DFT results

Crystal & Symmetry & System & Method & ε⊥ (normal to the (0001) plane) [%] \\
\hline
hcp Ag & P63/mmc & +1.5% biaxial strain in the (0001) plane & GGA-PBEsol & -1.197 \\
WSiC2 & P63mc & -1% biaxial strain parallel to (0001) & GGA-PBE & 0.487 \\
Sn2CuPt & P-3m1 & +2% biaxial strain parallel to (0001) & LDA & -1.585 \\
GaInSc2O6 & R3 & -1.5% biaxial strain parallel to (0001) & GGA-PBEsol & 1.469 \\
HfZrSnS6 & P3m1 & -2% biaxial strain in the (0001) plane & PBE+D3(BJ) & 0.961 \\
ordered Ga0.5Al0.5P & R3m & +1.5% biaxial strain parallel to (0001) & GGA-PBEsol & -0.749 \\
Re3MoS4Te4 & R3m & -1.5% biaxial strain parallel to (0001) & GGA-PBE & 1.218 \\
hexagonal LaCl3 & - & -1.6% biaxial strain parallel to (0001) & GGA-PBE & 1.420 \\
Bi2CoGeO6 & R3 & -2.25% biaxial strain parallel to (0001) & LDA & 2.670 \\
MoTaSe2Te2 & P-6m2 & +3.6% biaxial strain parallel to (0001) & rev-vdW-DF2 & -1.976 \\
Mg2AsCl & R3m & +1.5% biaxial strain parallel to (0001) & GGA-PBEsol & -2.305 \\
ordered AlAs0.5Sb0.5 & R3m & -1.6% biaxial strain parallel to (0001) & GGA-PBE & 0.818 \\
nevskite (BiSe) & P-3m1 & -1.5% biaxial strain in the (0001) plane & PBE+D3(BJ) & 1.891 \\
LaZrBr2 & R3m & +1% biaxial strain in the (0001) plane & PBE+D3(BJ) & -0.555 \\
akimotoite (MgSiO3) & R-3 & -3% biaxial strain in the (0001) plane & r²SCAN & 1.374 \\
MoSeTe & P63mc & +0.5% biaxial strain parallel to (0001) & PBE+D3(BJ) & -0.219 \\
Al3Ti3C5 & P63/mmc & -1% biaxial strain parallel to (0001) & r²SCAN & 0.492 \\
WTaS2Se2 & P-6m2 & -1.5% biaxial strain parallel to (0001) & r2SCAN+D3(BJ) & 0.563 \\
AlGaIn2Sb4 & R3m & +2% biaxial strain parallel to (0001) & GGA-PBEsol & -1.211 \\
MoVTe2Se2 & P3m1 & +0.5% biaxial strain in the (0001) plane & rev-vdW-DF2 & -0.299 \\
InGaNAs & P3m1 & +2.4% biaxial strain in the (0001) plane & GGA-PBEsol & -1.933 \\
Sn2CdMgO6 & R3 & +3% biaxial strain parallel to (0001) & GGA-PBE & -2.330 \\
Sn2KRbO3 & R-3m & +0.5% biaxial strain parallel to (0001) & GGA-PBEsol & -0.104 \\
MnCr3Si4 & R3 & +0.8% biaxial strain parallel to (0001) & LDA & -0.550 \\
1T-TiSe2 & P-3m1 & -0.5% biaxial strain in the (0001) plane & PBE+D3(BJ) & 0.279 \\
ordered Mg0.5Zn0.5O & P3m1 & +1.5% biaxial strain parallel to (0001) & GGA-PBEsol & -1.111 \\
SnSSe & P3m1 & +1.2% biaxial strain parallel to (0001) & r2SCAN+D3(BJ) & -1.012 \\
YScN2 & P3m1 & +1% biaxial strain in the (0001) plane & GGA-PBEsol & -0.490 \\
ZrHfS2Se2 & P-3m1 & -1% biaxial strain parallel to (0001) & PBE+D3(BJ) & 0.553 \\
Ag3AsSe3 & R3c & +1.5% biaxial strain in the (0001) plane & GGA-PBEsol & -2.052 \\
ordered MgSe0.25Te0.75 & P3m1 & -0.75% biaxial strain parallel to (0001) & GGA-PBE & 0.639 \\
ordered Cd0.75Zn0.25S & P3m1 & +1.2% biaxial strain parallel to (0001) & LDA & -1.011 \\